According to r2SCAN meta-GGA, V_Li^0 in monoclinic CdLiRbS2 (C2/m) (30-atom cell) has a mean outward NN displacement Δr around the defect of 0.133 angstrom and a largest displacement of a host atom of 0.303 angstrom.
According to r2SCAN meta-GGA, V_Y^0 (next to 5 Au and 2 Pt) in orthorhombic Au3PtY4 (Pmm2) (32-atom cell) has a mean outward NN displacement Δr around the defect of 0.037 angstrom and a largest displacement of a host atom of 0.140 angstrom.
At the r2SCAN meta-GGA level, V_Ge^0 (next to 2 C) in monoclinic Ge2C (P2_1) (24-atom cell) (remark: doubtful: the result may have an error that comes from the set-up or the analysis) shows a mean outward NN displacement Δr around the defect of 0.307 angstrom.
According to r2SCAN meta-GGA, V_Zn^0 in orthorhombic ZnK2Po2 (Ibam) (30-atom cell) has a mean outward NN displacement Δr around the defect of -0.093 angstrom and a largest displacement of a host atom of 0.760 angstrom.
At the r2SCAN meta-GGA level, V_N^0 (next to 2 Al and 2 Ga) in tetragonal Al3GaN4 (P-4m2) (32-atom cell) shows a mean outward NN displacement Δr around the defect of -0.033 angstrom and a largest displacement of a host atom of 0.066 angstrom.
According to r2SCAN meta-GGA, Sc_Zn^0 (12-fold site) in hexagonal Zn2Sc (P6_3/mmc) (36-atom cell) has a mean outward NN displacement Δr around the defect of 0.066 angstrom and a largest displacement of a host atom of 0.097 angstrom.
At the r2SCAN meta-GGA level, V_Mg^0 (site 1 of 3) in monoclinic ZnMgO2 (Cm) (36-atom cell) shows a mean outward NN displacement Δr around the defect of 0.233 angstrom and a largest displacement of a host atom of 0.295 angstrom.
According to r2SCAN meta-GGA, V_In^0 in cubic InLa7 (Fm-3m) (32-atom cell) has a mean outward NN displacement Δr around the defect of 0.178 angstrom and a largest displacement of a host atom of 0.178 angstrom.
At the r2SCAN+rVV10 level, V_B^0 (site 2 of 2) in hexagonal boron nitride (P-6m2) (48-atom cell) shows a mean outward NN displacement Δr around the defect of 0.066 angstrom and a largest displacement of a host atom of 0.066 angstrom.
According to r2SCAN meta-GGA, V_La^0 in tetragonal Al2Mn2LaC (P4/mmm) (24-atom cell) has a mean outward NN displacement Δr around the defect of -0.063 angstrom and a largest displacement of a host atom of 0.377 angstrom.
According to r2SCAN meta-GGA, V_K^0 (next to 2 F and 4 H) in cubic K4H3F (Pm-3m) (32-atom cell) has a mean outward NN displacement Δr around the defect of 0.178 angstrom and a largest displacement of a host atom of 0.227 angstrom.
At the DFT (PBEsol) level, Y_Fe^0 (site 1 of 2) in orthorhombic Ga6Fe6Y (Immm) (26-atom cell) shows a mean outward NN displacement Δr around the defect of 0.149 angstrom and a largest displacement of a host atom of 0.350 angstrom.
According to r2SCAN meta-GGA, Vac_S^0 in hexagonal V2SiN2S2 (P-6m2) (28-atom cell) has a mean outward NN displacement Δr around the defect of 0.078 angstrom and a largest displacement of a host atom of 0.376 angstrom.
According to r2SCAN meta-GGA, V_Ga^0 in tetragonal GaRh6Cr (P4/mmm) (32-atom cell) has a mean outward NN displacement Δr around the defect of -0.024 angstrom and a largest displacement of a host atom of 0.027 angstrom.
At the r2SCAN meta-GGA level, a neutral Se-on-Te antisite in Y8SiTe3Se3 (R-3m) (30-atom cell) shows a mean outward NN displacement Δr around the defect of -0.123 angstrom and a largest displacement of a host atom of 0.136 angstrom.
According to r2SCAN meta-GGA, V_Ag^0 (site 3 of 6) in tetragonal BiIn4Ag15 (P4/mmm) (40-atom cell) has a mean outward NN displacement Δr around the defect of -0.023 angstrom and a largest displacement of a host atom of 0.112 angstrom.